Computed values

Within DFT (LDA), rhombohedral Hg4SSeTe2 (space group R3m, rhombohedral) is found to have an E_form of -0.13 eV atom⁻¹.